First-principles data

Q: What does optB88-vdW give for a neutral Cu vacancy defect (VCu) in Zr4CuP (P4/mcc) (24-atom cell, from the pure elements) (remark: doubtful: it includes the strain energy of another functional's geometry)?
A: The formation energy is 1.43 eV.

Task: estimate the DFT-LDA result for a neutral As vacancy (site 1 of 3) in Ga8As3Sb5 (P1) (32-atom cell, from the pure elements) (remark: doubtful: it includes the strain energy of another functional's geometry).
Answer: formation energy 2.80 eV

Task: estimate the MACE-MPA-0 (machine-learned potential) result for a neutral Ti vacancy defect (VTi) (next to 8 Al and 4 Ti) in Ti3Nb3Al10 (Cmmm) (32-atom cell, from the pure elements).
Answer: formation energy 1.74 eV

Q: What does PET-OMat-S (machine-learned potential) give for a neutral Te vacancy (next to 3 Cd and 1 Zn) in Cd3ZnSTe3 (Amm2) (32-atom cell, from the pure elements)?
A: The formation energy is 1.59 eV.